We ran r²SCAN+rVV10 on wurtzite Al0.75Sc0.25N with Ge on 6.25% of the cation sites and compensating vacancies on 2.08% of the cation sites (stress-free, one quasi-random Al32Sc12Ge3N48 cell) and found that its CN_eff(Al) is 4.0, its average length of bonds to Al is 1.898 Å, its CN_eff(Sc) is 4.0, its average length of bonds to Sc is 2.078 Å, its CN_eff(Ge) is 3.9 and its average length of bonds to Ge is 1.876 Å.